Calculated properties

HSE run on L1₁-ordered PtCu, under biaxial strain of +4.5% in the (11-20) plane finished: lowest zone-center optical phonon frequency (negative if imaginary) = 79.87 1/cm
PET-OMat-S+D3(BJ) (machine-learned potential) run on AgPbP (R3m) finished: lowest zone-center optical phonon frequency (negative if imaginary) = 38.54 1/cm
GGA-PBEsol run on ScInGa2N4 (I-4), lattice parameters set to YInGa2N4 values finished: lowest zone-center optical phonon frequency (negative if imaginary) = 151.7 1/cm, average ε∞ = 6.989, direction-averaged n(0) = 2.644, refractive index difference ne − no = -0.053
PET-OMAD-S (machine-learned potential) run on NbMo2Ir (Ama2) finished: lowest zone-center optical phonon frequency (negative if imaginary) = 91.89 1/cm
PET-OMat-S (machine-learned potential) run on TaAu6Al (P4/mmm) finished: lowest zone-center optical phonon frequency (negative if imaginary) = -45.13 1/cm
GGA-PBEsol run on ScHfSn (P4/nmm) finished: lowest zone-center optical phonon frequency (negative if imaginary) = 85.66 1/cm, phonon-limited in-plane resistivity ρab at 300 K = 32.11 μΩ-cm, phonon-limited resistivity along the c axis at 300 K = 109.9 μΩ-cm, electron-phonon coupling constant λ = 0.345, average distance an electron travels between collisions at 300 K = 5.020 nm
HSE run on TiZn (P4/nmm), on the lattice of TiAg finished: lowest zone-center optical phonon frequency (negative if imaginary) = 95.58 1/cm
PET-OMat-S (machine-learned potential) run on LaCu2GeSi (I4mm) finished: lowest zone-center optical phonon frequency (negative if imaginary) = 68.09 1/cm